First-principles data

Ge dangling bond (backed by three O) with added O near the interface of GeO2 on Ge(001), in the amorphous GeO2, 3.6 Å away from interface 2; DFT-r2SCAN (remark: one site in one model; shallow levels aren't counted; a lower structure may be missing; the passivant also bonds to other atoms; its rebonding leaves an atom further out short of a bond); most stable defect charge state with the Fermi energy at the top of the germanium valence band: 1 e; stable defect charge at the n-type limit of the Ge gap (E_F = E_CBM): -1 e
near-interface V_Ge at pseudomorphic Ge on the (001) face of Si, 5.1 Å into the Ge from interface 1, at a site bonded to 4 Ge; DFT-r2SCAN (remark: one site in one model; shallow levels aren't counted); most stable defect charge state with the Fermi energy at the top of the germanium valence band: -1 e; stable defect charge at the n-type limit of the Ge gap (E_F = E_CBM): -2 e